DFT results

Fe$_2$CoPt intermetallic (I4/mmm, No. 139)
functional: WC
density of states within about 0.4 eV of the Fermi level: 1.094 states/eV per atom
spin polarisation near the Fermi level: -32.57 %
largest spin moment on one atom: 2.697 μB

hafnium tantalum silicide (HfTaSi) (Pnma, No. 62)
functional: SG4
density of states within about 0.4 eV of the Fermi level: 0.546 states/eV per atom

Al$_2$Co$_2$NbRu$_2$Ta (P$\bar{4}$m2, No. 115), m/n superlattice, m = 2, n = 2
functional: LDA+SOC
density of states within about 0.4 eV of the Fermi level: 0.741 states/eV per atom
largest spin moment on one atom: 0.674 μB
largest orbital moment on one atom, in size: 0.021 μB

HfSc$_2$Au intermetallic (P4/mmm, No. 123)
functional: HSE
density of states within about 0.4 eV of the Fermi level: 0.794 states/eV per atom

SrMg$_2$Au intermetallic (Cmcm, No. 63)
functional: vdW-DF-cx
density of states within about 0.4 eV of the Fermi level: 0.549 states/eV per atom

As$_2$BaIn$_4$P$_2$Sr$_3$ (I4mm, No. 107), m/n superlattice, m = 1, n = 1
functional: GGA-PBEsol
density of states within about 0.4 eV of the Fermi level: 0.329 states/eV per atom

Zr$_2$FeZn intermetallic (P4/mmm, No. 123)
functional: GGA-PBEsol
density of states within about 0.4 eV of the Fermi level: 0.747 states/eV per atom
spin polarisation near the Fermi level: 15.11 %
largest spin moment on one atom: 0.794 μB

ScCu$_2$Ag$_2$Sn intermetallic (Imm2, No. 44), m/n superlattice, m = 1, n = 1
functional: rMS-RPBEl
density of states within about 0.4 eV of the Fermi level: 0.515 states/eV per atom